DFT results

1. vacancy-ordered double perovskite rubidium hexachloroplatinate, neutral missing Cl atom, cell size N$_{atoms}$ = 36: GGA-PBEsol net spin moment of the cell 0.998 μB, largest spin moment on one atom 0.469 μB